First-principles data

formula	space group	case	theory	density [g/cm³]	cohesive energy [eV/atom]	states at Fermi level [per eV per atom]
ThHfTa2C4	R-3m	no spin	r2SCAN	13.16	8.04	0.227